DFT results

PBEsol on rescaled r²SCAN geometries predicts that a free-standing (110) nanofilm (thickness 0.41 nm) of Ir in Fm-3m ([1-10] transport, 3 ML slab, 300 K) (remark: not checked against measurements) has a ballistic conductance divided by width (G_b/W) of 8.57 G₀/nm, a ballistic conductance per unit cross-sectional area of 1.63 ×10¹⁵ S/m², a Sharvin conductance per unit area relative to the bulk value of 0.799 and a σ/σ_bulk in the constant relaxation time approximation with τ = τ_bulk of 0.625.
PBEsol on rescaled r²SCAN geometries predicts that a free-standing (110) nanofilm (thickness 2.23 nm) of Mo in Im-3m ([001] transport, 10 ML slab, 300 K) (remark: not checked against measurements) has a ballistic conductance divided by width (G_b/W) of 38.3 G₀/nm, a ballistic conductance per unit cross-sectional area of 1.34 ×10¹⁵ S/m², a Sharvin conductance per unit area relative to the bulk value of 1.02 and a σ/σ_bulk in the constant relaxation time approximation with τ = τ_bulk of 0.892.